{"formula": "Mg4ZnS2Se3", "sg": "Imm2, #44", "xc": "PET-OMat-S (machine-learned potential)", "polycrystalline shear modulus in the Voigt-Reuss-Hill approximation [GPa]": 18.60, "polycrystalline Young's modulus (Hill) [GPa]": 49.72, "VRH Poisson's ratio": 0.337, "longitudinal acoustic velocity (polycrystalline average) [km s⁻¹]": 4.925, "vt (polycrystal) [km s⁻¹]": 2.442, "Debye temperature (elastic) [K]": 280.2}
{"formula": "Cs6Br5Cl", "sg": "P-62m", "xc": "GGA-PBEsol", "polycrystalline shear modulus in the Voigt-Reuss-Hill approximation [GPa]": 5.31, "polycrystalline Young's modulus (Hill) [GPa]": 13.96, "maximum zone-centre phonon frequency ω_max of the modelled cell [1/cm]": 102.3, "mixing enthalpy with respect to P63/mmc CsCl and P63/mmc CsBr [meV/atom]": 1.746, "VRH Poisson's ratio": 0.314, "longitudinal acoustic velocity (polycrystalline average) [km s⁻¹]": 2.285}
{"formula": "Fe2Cu3", "sg": "I4/mmm, #139", "xc": "MACE-MPA-0 (machine-learned potential)", "polycrystalline shear modulus in the Voigt-Reuss-Hill approximation [GPa]": 52.88, "polycrystalline Young's modulus (Hill) [GPa]": 141.0, "c11 [GPa]": 246.0, "c12 [GPa]": 61.81, "c13 [GPa]": 114.0, "c33 [GPa]": 195.0}
{"formula": "LuGeTe", "sg": "P4/nmm, #129", "xc": "PET-MAD-S 1.6 (machine-learned potential)", "polycrystalline shear modulus in the Voigt-Reuss-Hill approximation [GPa]": 42.87, "polycrystalline Young's modulus (Hill) [GPa]": 103.1, "c11 [GPa]": 124.3, "c12 [GPa]": 31.30, "c13 [GPa]": 36.73, "c33 [GPa]": 74.42}
{"formula": "NaScBi2O6", "sg": "R3", "xc": "GGA-PBEsol", "polycrystalline shear modulus in the Voigt-Reuss-Hill approximation [GPa]": 46.55, "polycrystalline Young's modulus (Hill) [GPa]": 121.4, "c11 [GPa]": 188.7, "c12 [GPa]": 93.27, "c13 [GPa]": 66.15}
{"formula": "YClI2", "sg": "C2/m, #12", "xc": "PET-OMat-S+D3(BJ) (machine-learned potential)", "polycrystalline shear modulus in the Voigt-Reuss-Hill approximation [GPa]": 4.93, "polycrystalline Young's modulus (Hill) [GPa]": 12.76, "maximum zone-centre phonon frequency ω_max of the modelled cell [1/cm]": 251.4, "VRH Poisson's ratio": 0.295}
{"formula": "ZrZnAg2", "sg": "I-4m2, #119", "xc": "PET-OMAD-S (machine-learned potential)", "polycrystalline shear modulus in the Voigt-Reuss-Hill approximation [GPa]": 29.99, "polycrystalline Young's modulus (Hill) [GPa]": 82.78, "c11 [GPa]": 175.2, "c12 [GPa]": 62.45, "c13 [GPa]": 107.7, "c33 [GPa]": 130.7}
{"formula": "ordered Ag2Te0.5Se0.5", "sg": "P4mm, #99", "xc": "MACE-MPA-0 (machine-learned potential)", "polycrystalline shear modulus in the Voigt-Reuss-Hill approximation [GPa]": 7.92, "polycrystalline Young's modulus (Hill) [GPa]": 20.36, "c11 [GPa]": 42.54, "c12 [GPa]": 16.12, "c13 [GPa]": 6.40, "c33 [GPa]": 17.47}
{"formula": "magnesium boron nitride", "sg": "P4/mmm, #123", "xc": "GGA-PBEsol", "polycrystalline shear modulus in the Voigt-Reuss-Hill approximation [GPa]": 50.80, "polycrystalline Young's modulus (Hill) [GPa]": 133.4, "c11 [GPa]": 277.3, "c12 [GPa]": 21.83, "c13 [GPa]": 51.57}
{"formula": "rutile-type silica", "xc": "GGA-PBEsol", "polycrystalline shear modulus in the Voigt-Reuss-Hill approximation [GPa]": 211.5, "polycrystalline Young's modulus (Hill) [GPa]": 511.8, "c11 [GPa]": 424.6, "c12 [GPa]": 200.5, "c13 [GPa]": 184.8, "measured": "shear modulus = 220 GPa (stishovite), Young's modulus = 536.2 GPa (stishovite), C11 = 453 GPa (stishovite (rutile structure), 298 K), C12 = 211 GPa (stishovite (rutile structure), 298 K), C13 = 203 GPa (stishovite (rutile structure), 298 K)"}
{"formula": "ZrTiW", "sg": "Imma", "xc": "PET-OMat-S (machine-learned potential)", "polycrystalline shear modulus in the Voigt-Reuss-Hill approximation [GPa]": 32.21, "polycrystalline Young's modulus (Hill) [GPa]": 89.75, "VRH Poisson's ratio": 0.393, "longitudinal acoustic velocity (polycrystalline average) [km s⁻¹]": 4.383, "vt (polycrystal) [km s⁻¹]": 1.839, "Debye temperature (elastic) [K]": 233.0}
{"formula": "TaZr3Ti2N6", "sg": "P-3m1, #164", "xc": "PET-OMat-S (machine-learned potential)", "polycrystalline shear modulus in the Voigt-Reuss-Hill approximation [GPa]": 127.7, "polycrystalline Young's modulus (Hill) [GPa]": 329.2, "c11 [GPa]": 411.2, "c12 [GPa]": 160.6, "c13 [GPa]": 200.5, "c33 [GPa]": 394.7}
{"formula": "calcium gallate", "sg": "P21, #4", "xc": "SevenNet-0+D3(BJ) (machine-learned potential)", "polycrystalline shear modulus in the Voigt-Reuss-Hill approximation [GPa]": 34.54, "polycrystalline Young's modulus (Hill) [GPa]": 85.13, "VRH Poisson's ratio": 0.232, "longitudinal acoustic velocity (polycrystalline average) [km s⁻¹]": 4.832, "vt (polycrystal) [km s⁻¹]": 2.853, "Debye temperature (elastic) [K]": 394.1}
{"formula": "Ca2LaRuO6", "sg": "P-1, #2", "xc": "SevenNet-l3i5+D3(BJ) (machine-learned potential)", "remark": "not the ground state; doubtful", "polycrystalline shear modulus in the Voigt-Reuss-Hill approximation [GPa]": 37.27, "polycrystalline Young's modulus (Hill) [GPa]": 102.2, "VRH Poisson's ratio": 0.371, "longitudinal acoustic velocity (polycrystalline average) [km s⁻¹]": 6.050, "vt (polycrystal) [km s⁻¹]": 2.741, "Debye temperature (elastic) [K]": 382.4}
{"formula": "IrRh3Cu", "sg": "Cm", "xc": "PET-OMat-S (machine-learned potential)", "polycrystalline shear modulus in the Voigt-Reuss-Hill approximation [GPa]": 116.1, "polycrystalline Young's modulus (Hill) [GPa]": 299.3, "maximum zone-centre phonon frequency ω_max of the modelled cell [1/cm]": 216.3, "VRH Poisson's ratio": 0.289, "longitudinal acoustic velocity (polycrystalline average) [km s⁻¹]": 5.353, "vt (polycrystal) [km s⁻¹]": 2.918}
{"formula": "La2NiPd", "sg": "P4/mmm, #123", "xc": "PET-OMat-S (machine-learned potential)", "polycrystalline shear modulus in the Voigt-Reuss-Hill approximation [GPa]": 11.95, "polycrystalline Young's modulus (Hill) [GPa]": 33.77, "c11 [GPa]": 93.94, "c12 [GPa]": 48.46, "c13 [GPa]": 50.40, "c33 [GPa]": 92.50}
{"formula": "Cu2CdGeS2Se2", "sg": "Fmm2, #42", "xc": "GGA-PBEsol", "polycrystalline shear modulus in the Voigt-Reuss-Hill approximation [GPa]": 26.47, "polycrystalline Young's modulus (Hill) [GPa]": 70.80, "VRH Poisson's ratio": 0.337, "longitudinal acoustic velocity (polycrystalline average) [km s⁻¹]": 4.511, "vt (polycrystal) [km s⁻¹]": 2.235}
{"formula": "Ga2BiSb", "sg": "P-4m2", "xc": "r²SCAN", "polycrystalline shear modulus in the Voigt-Reuss-Hill approximation [GPa]": 28.76, "polycrystalline Young's modulus (Hill) [GPa]": 71.91, "maximum zone-centre phonon frequency ω_max of the modelled cell [1/cm]": 208.6, "mixing enthalpy with respect to F-43m GaSb and F-43m GaBi [meV/atom]": 6.890, "VRH Poisson's ratio": 0.250, "longitudinal acoustic velocity (polycrystalline average) [km s⁻¹]": 3.667}
{"formula": "In2Al2AsSb3", "sg": "P3m1, #156", "xc": "PET-OMAD-S (machine-learned potential)", "polycrystalline shear modulus in the Voigt-Reuss-Hill approximation [GPa]": 23.35, "polycrystalline Young's modulus (Hill) [GPa]": 60.29, "c11 [GPa]": 80.48, "c12 [GPa]": 34.84, "c13 [GPa]": 26.63, "c33 [GPa]": 95.76}
{"formula": "cubic perovskite BaSiO3", "sg": "Pm-3m", "xc": "MACE-MPA-0 (machine-learned potential)", "polycrystalline shear modulus in the Voigt-Reuss-Hill approximation [GPa]": 100.8, "polycrystalline Young's modulus (Hill) [GPa]": 254.9, "c11 [GPa]": 226.0, "c12 [GPa]": 157.0, "c44 [GPa]": 199.1, "VRH Poisson's ratio": 0.264}
{"formula": "Ag2HgSiSe4", "sg": "Pmn21, #31", "xc": "MACE-MPA-0 (machine-learned potential)", "polycrystalline shear modulus in the Voigt-Reuss-Hill approximation [GPa]": 12.07, "polycrystalline Young's modulus (Hill) [GPa]": 33.06, "VRH Poisson's ratio": 0.370, "longitudinal acoustic velocity (polycrystalline average) [km s⁻¹]": 3.152, "vt (polycrystal) [km s⁻¹]": 1.434, "Debye temperature (elastic) [K]": 160.7}
{"formula": "CaMg7", "sg": "P-6m2, #187", "xc": "PET-OMAD-S (machine-learned potential)", "polycrystalline shear modulus in the Voigt-Reuss-Hill approximation [GPa]": 14.14, "polycrystalline Young's modulus (Hill) [GPa]": 36.87, "maximum zone-centre phonon frequency ω_max of the modelled cell [1/cm]": 241.8, "mixing energy relative to Mg and Ca in the P63/mmc structure [meV/atom]": 4.308, "VRH Poisson's ratio": 0.304, "longitudinal acoustic velocity (polycrystalline average) [km s⁻¹]": 5.300}
{"formula": "ordered K0.25Na1.75Se", "sg": "P-43m, #215", "xc": "GGA-PBEsol", "polycrystalline shear modulus in the Voigt-Reuss-Hill approximation [GPa]": 12.37, "polycrystalline Young's modulus (Hill) [GPa]": 31.62, "maximum zone-centre phonon frequency ω_max of the modelled cell [1/cm]": 207.8, "mixing enthalpy with respect to Fm-3m Na2Se and Fm-3m K2Se [meV/atom]": 19.80, "VRH Poisson's ratio": 0.278, "longitudinal acoustic velocity (polycrystalline average) [km s⁻¹]": 3.921}
{"formula": "Ag2Al2SeS3", "sg": "C2, #5", "xc": "r²SCAN", "polycrystalline shear modulus in the Voigt-Reuss-Hill approximation [GPa]": 19.44, "polycrystalline Young's modulus (Hill) [GPa]": 53.20, "maximum zone-centre phonon frequency ω_max of the modelled cell [1/cm]": 440.1, "mixing enthalpy with respect to I-42d AgAlSe2 and I-42d AgAlS2 [meV/atom]": 3.378, "VRH Poisson's ratio": 0.368, "longitudinal acoustic velocity (polycrystalline average) [km s⁻¹]": 4.707}
{"formula": "Ga5AlP4Sb2", "sg": "Pmm2, #25", "xc": "PET-OMat-S (machine-learned potential)", "polycrystalline shear modulus in the Voigt-Reuss-Hill approximation [GPa]": 39.47, "polycrystalline Young's modulus (Hill) [GPa]": 97.75, "VRH Poisson's ratio": 0.238, "empirical-model Hv [GPa]": 5.961, "longitudinal acoustic velocity (polycrystalline average) [km s⁻¹]": 5.136, "vt (polycrystal) [km s⁻¹]": 3.011}
{"formula": "Mo3TiC4", "sg": "Cmmm, #65", "xc": "MACE-MPA-0 (machine-learned potential)", "polycrystalline shear modulus in the Voigt-Reuss-Hill approximation [GPa]": 160.4, "polycrystalline Young's modulus (Hill) [GPa]": 415.4, "VRH Poisson's ratio": 0.295, "longitudinal acoustic velocity (polycrystalline average) [km s⁻¹]": 8.458, "vt (polycrystal) [km s⁻¹]": 4.561, "Debye temperature (elastic) [K]": 696.0}
{"formula": "In2GaPSb2", "sg": "P-4m2, #115", "xc": "GGA-PBEsol", "polycrystalline shear modulus in the Voigt-Reuss-Hill approximation [GPa]": 26.42, "polycrystalline Young's modulus (Hill) [GPa]": 67.80, "c11 [GPa]": 92.19, "c12 [GPa]": 24.25, "c13 [GPa]": 39.83, "c33 [GPa]": 77.35}
{"formula": "IrBiS", "sg": "P213, #198", "xc": "PET-OMAD-S (machine-learned potential)", "polycrystalline shear modulus in the Voigt-Reuss-Hill approximation [GPa]": 78.46, "polycrystalline Young's modulus (Hill) [GPa]": 198.1, "c11 [GPa]": 267.1, "c12 [GPa]": 74.89, "c44 [GPa]": 68.48, "VRH Poisson's ratio": 0.262}
{"formula": "TiZnAl", "sg": "Immm", "xc": "PET-OMAD-S (machine-learned potential)", "polycrystalline shear modulus in the Voigt-Reuss-Hill approximation [GPa]": 73.26, "polycrystalline Young's modulus (Hill) [GPa]": 179.5, "VRH Poisson's ratio": 0.225, "longitudinal acoustic velocity (polycrystalline average) [km s⁻¹]": 6.346, "vt (polycrystal) [km s⁻¹]": 3.781, "Debye temperature (elastic) [K]": 503.6}
{"formula": "GeGaAsS", "sg": "P3m1, #156", "xc": "PET-OMAD-S+D3(BJ) (machine-learned potential)", "polycrystalline shear modulus in the Voigt-Reuss-Hill approximation [GPa]": 29.06, "polycrystalline Young's modulus (Hill) [GPa]": 70.72, "c11 [GPa]": 119.0, "c12 [GPa]": 26.43, "c13 [GPa]": 19.04, "c33 [GPa]": 46.56}
{"formula": "ScSbO4", "sg": "P2/c", "xc": "GGA-PBEsol", "polycrystalline shear modulus in the Voigt-Reuss-Hill approximation [GPa]": 83.05, "polycrystalline Young's modulus (Hill) [GPa]": 214.5, "VRH Poisson's ratio": 0.292, "longitudinal acoustic velocity (polycrystalline average) [km s⁻¹]": 7.175, "vt (polycrystal) [km s⁻¹]": 3.892}
{"formula": "Pt3Se4TeS", "sg": "Cm, #8", "xc": "rVV10", "polycrystalline shear modulus in the Voigt-Reuss-Hill approximation [GPa]": 30.34, "polycrystalline Young's modulus (Hill) [GPa]": 76.91, "maximum zone-centre phonon frequency ω_max of the modelled cell [1/cm]": 257.7, "mixing enthalpy with respect to C2/m Pt3Se4Te2 and C2/m Pt3Se4S2 [meV/atom]": 5.398, "VRH Poisson's ratio": 0.268, "longitudinal acoustic velocity (polycrystalline average) [km s⁻¹]": 3.291}